{"formula": "ZrRhAl5", "sg": "P4/mmm", "xc": "rVV10", "ΔE_f [eV per atom]": -0.6}
{"formula": "BeZn₃SeTe₃", "sg": "Pmm2, no. 25", "xc": "optB88-vdW", "ΔE_f [eV per atom]": -0.5}
{"formula": "YAsV2O8", "sg": "I-4m2", "xc": "r2SCAN+D3(BJ)-ATM", "ΔE_f [eV per atom]": -2.5}
{"formula": "ScNb2Si", "sg": "P4/mmm", "xc": "HSE", "ΔE_f [eV per atom]": -0.3}
{"formula": "TiNb₃C₂P₂", "sg": "P3m1, no. 156", "xc": "MACE-MPA-0 (machine-learned potential)", "ΔE_f [eV per atom]": -0.9}
{"formula": "Cd2GeS4", "sg": "I-4", "xc": "SCAN", "remark": "doubtful: it includes the strain energy of another functional's geometry", "ΔE_f [eV per atom]": -0.6}
{"formula": "Ga₄SnBi₂Se", "sg": "I4̄2m, no. 121", "xc": "DFT-LDA", "ΔE_f [eV per atom]": -0.1}
{"formula": "BeGa₂SiN₄", "sg": "I4̄2m, no. 121", "xc": "GGA-PBEsol", "ΔE_f [eV per atom]": -0.9}
{"formula": "MgCdSe₂", "sg": "P1, no. 1", "xc": "GGA-PBEsol", "ΔE_f [eV per atom]": -0.8}
{"formula": "CdGa₂Te₂Se₂", "sg": "C2, no. 5", "xc": "PET-OMat-S (machine-learned potential)", "ΔE_f [eV per atom]": -0.5}
{"formula": "V₃W₂", "sg": "R3̄m, no. 166", "xc": "HSE", "ΔE_f [eV per atom]": -0.1}
{"formula": "TaIr2Cu", "sg": "I4/mmm", "xc": "HSE", "ΔE_f [eV per atom]": -0.6}